C₈H₄N₂Se₂ [P2₁/c] (at the lattice parameters of C₈H₄N₂S₂) was studied in r²SCAN+D3(BJ) (remark: doubtful), where its electron band mass equals 5.91 m₀. GaAl₄AsSb₄ [Imm2] (under 4 GPa) was studied in revTPSS, where its electron band mass equals 0.16 m₀. CsGeO₆Cl [P312] was studied in HSE06, where its electron band mass equals 0.66 m₀. Within HSE06, KMg4PAs2 [P4/mmm] (at 4 GPa) (remark: doubtful) is found to have an electron band mass of 0.31 m₀.